Simulation summary

We ran r2SCAN on wurtzite AlN with Zn on 16.7% of the cation sites and Ti on 16.7% of the cation sites (stress-free, one quasi-random Al32Zn8Ti8N48 cell, uniform polarization reversal through the layered hexagonal structure) (remark: the same calculation in r2SCAN+rVV10 missed its lab check; real films switch at far lower fields) and found that its intrinsic coercive field from the maximum slope of the switching path, forward is 22.1 MV/cm and its backward intrinsic coercive field (maximum-slope estimate from the switching path) is 21.5 MV/cm. We ran PBEsol on O-deficient orthorhombic Pca2_1 ZrO2 with uncompensated vacancies on 4.69% of the O sites (free of stress, Zr32O61 per cell, coherent 180° polarization switching through the tetragonal (t) phase) (remark: the same calculation in r2SCAN+rVV10 missed its lab check; real films switch at far lower fields) and found that its intrinsic coercive field from the maximum slope of the switching path, forward is 11.5 MV/cm and its backward intrinsic coercive field (maximum-slope estimate from the switching path) is 11.5 MV/cm. We ran LDA on wurtzite AlN doped with 8.33% Er on the cation sites (0 GPa, one Al44Er4N48 quasirandom supercell, spatially uniform +P to −P switching through P6_3/mmc) (remark: the same calculation in r2SCAN+rVV10 missed its lab check; real films switch at far lower fields) and found that its intrinsic coercive field from the maximum slope of the switching path, forward is 24.8 MV/cm and its backward intrinsic coercive field (maximum-slope estimate from the switching path) is 24.8 MV/cm. We ran PBEsol on Si-doped polar orthorhombic Hf0.5Zr0.5O2 (Pca2₁) with Si on 6.25% of cation sites (biaxially strained (-3%) (001) film, single Hf15Zr15Si2O64 SQS, coherent polarization reversal by exchange of the polar and nonpolar spacer layers) (remark: the same calculation in r2SCAN+rVV10 missed its lab check; real films switch at far lower fields) and found that its intrinsic coercive field from the maximum slope of the switching path, forward is 16.9 MV/cm and its backward intrinsic coercive field (maximum-slope estimate from the switching path) is 14.4 MV/cm.